DFT results

crystal & case & theory & result \\
\hline
homogeneous gas-phase protolytic reaction between Ga(CH$_{3}$)$_{3}$ and CH$_{3}$SH producing Ga(CH$_{3}$S)(CH$_{3}$)$_{2}$ and CH$_{4}$ & - & ωB97X-D3(BJ) & length of the reacting Ga–C bond in the first reactant 1.97 angstrom; MBO(Ga–C) for the reacting bond in the first reactant 1.03; Hirshfeld stockholder charge of the first reactant's gallium atom 0.52 e; length of the reacting H–S bond in the second reactant 1.34 angstrom; Mayer bond index for the H-S bond that reacts in the second reactant 0.98 \\
encounter complex in the gas-phase protolytic reaction of Ga(C$_{2}$H$_{5}$)$_{3}$ with CH$_{3}$SH yielding Ga(C$_{2}$H$_{5}$)$_{2}$(CH$_{3}$S) and C$_{2}$H$_{6}$ & multiplicity = 1 & ωB97X-D3(BJ) & r_Ga–C (bond cleaved in the reaction) 2.00 angstrom; Mayer bond order (MBO) of the Ga–C bond cleaved during the reaction 0.99; r_H–S (bond cleaved in the reaction) 1.34 angstrom; Mayer bond order (MBO) of the H–S bond cleaved during the reaction 0.95; Ga–S distance (bond formed in the reaction) 2.58 angstrom; bond order (Mayer) of the Ga–S bond formed on going from reactants to products 0.36 \\